First-principles data

compound; functional; calculated min. direct gap [eV]; lab value
3C-SiC; DFT-PBE; 4.527; smallest direct gap 6.0 eV (cubic, 300 K)